Computed values

With DFT (r2SCAN), we obtain for GaHf in Cmcm a net moment of 0.00 μB per atom.
Calculations on Li2MnSO4F2 in P-1 with DFT (r2SCAN) yield a net moment of 0.00 μB per atom.
With DFT (r2SCAN), we obtain for Fe2Mn2Se5 in P-4 a net moment of 0.00 μB per atom.
With DFT (r2SCAN), we obtain for Ni4ScSi in Cmmm a net moment of 0.00 μB per atom.
With DFT (r2SCAN), we obtain for LuKS2 in P6_3/mmc a net moment of 0.00 μB per atom.
Calculations on CsCaPS4 in P21 with DFT (PBE) yield a net moment of 0.00 μB per atom.
Calculations on Ca3BaLiC6N3 in R3m with DFT (r2SCAN) yield a net moment of 0.00 μB per atom.
With DFT (r2SCAN), we obtain for Sr2PI in R-3m a net moment of 0.00 μB per atom.
With DFT (r2SCAN), we obtain for EuHfSbO6 in P312 (remark: the magnetic order is undecided) a net moment of 0.67 μB per atom.
Calculations on Cr8Tl4O25 in Cm with r²SCAN+U yield a net moment of 0.00 μB per atom.
Calculations on rock salt ZrAs with DFT (PBE) yield a net moment of 0.00 μB per atom.
Calculations on CsKTe in Pbca with DFT (r2SCAN) yield a net moment of 0.00 μB per atom.
Calculations on Fe2OF4 in P2/m with r²SCAN+U yield a net moment of 0.00 μB per atom.
With vdW-DF-cx, we obtain for SnInSe2 in R3m a net moment of 0.00 μB per atom.
With HSEsol, we obtain for stannite-type CdCu2GeTe4 a net moment of 0.00 μB per atom.
With DFT (r2SCAN), we obtain for Ga2PtRh in P2_1 a net moment of 0.00 μB per atom.